Compound; Space group; System; Theory; Remark; Electron band mass [m₀]; experimental value
tetragonal Ga1 Li1 Se2; P-4m2; -; PBEsol+D3(BJ); -; 0.16; -
rhombohedral Bi1 O6 Sb1 Sr2; R-3; -; DFT-r2SCAN; -; 0.47; -
tetragonal Br6 Cd1 Cs2 Pd1; I4/mmm; -; DFT-PBEsol; -; 0.34; -
orthorhombic O3 Sn1 Sr1; Imma; (100) in-plane biaxial strain of +2%, no out-of-plane cell relaxation; DFT-r2SCAN; -; 0.32; -
cubic Xe; Fm-3m; -; HSE06+D3; -; 0.45; -
triclinic C12H12As2S2; P-1; external pressure of 3 GPa; HSE12s; -; 0.87; -
rock-salt CdS; Fm-3m; -; SCAN; -; 0.23; CdS (P63mc): electron mass 0.2 m_e (300 K)
rhombohedral Bi2 O6 Pb1 Sr1; R3; lattice parameters set to SrBi2TiO6 values; DFT-r2SCAN; doubtful; 3.06; -
orthorhombic Al4 C1 O4; Cmc21; -; DFT-HSE06; -; 0.39; -
BeMg2Te2Se; Cm; -; DFT-r2SCAN; -; 0.25; -
triclinic C8H12O4; P-1; external pressure of 6 GPa; TASK; -; 2.81; -
orthorhombic Al6 O1 S2 Se6; Imm2; -; HLE16; -; 0.40; -
orthorhombic C1 I1 P1; Pmmn; -; rev-vdW-DF2; -; 0.67; -
trigonal Mo2 Se1 Te7 W2; P3m1; under uniaxial strain of +2% in the [1-100] direction; r²SCAN+rVV10; -; 0.71; -
orthorhombic Br3 Cl4 Cs4 Ge2 I1; Amm2; -; DFT-HSE06; -; 0.29; -
hexagonal Cd1 Se1 Sn1 Te1; P63mc; lattice parameters set to SnZnSeTe values; rev-vdW-DF2; doubtful: the gap is so narrow that the bands may be inverted; 0.27; -
monoclinic F1 Sc1 Se1; C2/m; -; vdW-DF-cx; doubtful; 0.97; -
cubic N12 P6 S1 Zn4; I-43m; under uniaxial strain of -4.5% in the [111] direction; DFT-PBEsol; -; 2.35; -
tetragonal Ca1 F4 Sr1; P4/mmm; -; DFT-HSE06; -; 0.55; -
monoclinic Cd3 Pb1 S4; Cc; -; DFT-r2SCAN; -; 0.41; -
orthorhombic C4H4I2ZnN2; Imma; -; HSE06+D3(BJ); -; 1.47; -
trigonal As2 Bi4 S3; P-3m1; -; DFT (LDA); doubtful: the gap is so narrow that the bands may be inverted; 0.08; -
trigonal Al1 In1 O6 W1; P-31c; -; DFT-PBEsol; -; 0.96; -
monoclinic In1 S1 Se1; C2/m; -; DFT (LDA); doubtful; 0.27; -
Ca4Sn2S3O5; Pm; +1% biaxial strain in the (001) plane, other dimensions held; DFT-r2SCAN; -; 0.35; -
tetragonal Ca1 F2; P42/mnm; -; DFT-r2SCAN; -; 0.61; -
F; Cmce; -; DFT (LDA); -; 3.18; -
orthorhombic Al6 As5 B1 P2; Imm2; (001) plane strained biaxially by +1%; DFT-r2SCAN; -; 0.34; -
rhombohedral O6 Pb2 Pt1 Zn1; R3; -; DFT-r2SCAN; doubtful: the gap is so narrow that the bands may be inverted; 0.89; -
trigonal C6 Mn2 N6 Ru1; P-31m; -; DFT-r2SCAN; -; 1.22; -
Ca4PS2Cl; I4/mmm; -; DFT-PBEsol; doubtful; 0.41; -
Cs2SiH6; Fm-3m; +2% uniaxial strain along [001], other dimensions held; DFT-r2SCAN; -; 0.44; -